Calculated properties

Compound, Space group, Method, Result
Na3TlPa2Te6, C2/m, r2SCAN+rVV10, "sizes of spin moments (with spin-orbit coupling, Pa) 0.94 μB"
TlCrMo2O8, Pnma, r2SCAN+U, "sizes of spin moments (with spin-orbit coupling, Cr) 2.36 μB"
Bi2CdIrO8, Cmmm, r2SCAN meta-GGA, "sizes of spin moments (with spin-orbit coupling, Ir) 0.52 μB"
C15 PuNi2, -, r2SCAN meta-GGA, "sizes of spin moments (with spin-orbit coupling, Pu) 4.40 μB"
Ba2RhNpS6, C2/m, r2SCAN meta-GGA, "sizes of spin moments (with spin-orbit coupling, Np) 2.14 μB; net spin moment (with spin-orbit coupling) 1.90 μB per formula unit"
CuNpSe2, P2_1/c, r2SCAN meta-GGA, "sizes of spin moments (with spin-orbit coupling, Np) 3.61 μB; net spin moment (with spin-orbit coupling) 3.88 μB per formula unit"
Zr3TeBr7, P3m1, r2SCAN+rVV10, "sizes of spin moments (with spin-orbit coupling, Zr) 0.54 μB"
HfMn4Ni15, P4/mmm, r2SCAN meta-GGA, "sizes of spin moments (with spin-orbit coupling, Mn) 3.58 μB; net spin moment (with spin-orbit coupling) 22.28 μB per formula unit"
Ba3PuRe2N8, P-3m1, r2SCAN meta-GGA, "sizes of spin moments (with spin-orbit coupling, Pu) 3.36 μB"
Fr3Ni2F7, I4/mmm, r2SCAN+U, "sizes of spin moments (with spin-orbit coupling, Ni) 1.73 μB"
Ra2NiNpO6, Fm-3m, r2SCAN+U, "sizes of spin moments (with spin-orbit coupling, Ni) 1.68 μB; sizes of spin moments (with spin-orbit coupling, Np) 1.07 μB; net spin moment (with spin-orbit coupling) 2.94 μB per formula unit"
VMoAu, C2/m, r2SCAN meta-GGA, "sizes of spin moments (with spin-orbit coupling, V) 1.47 μB; sizes of spin moments (with spin-orbit coupling, Mo) 0.18 μB"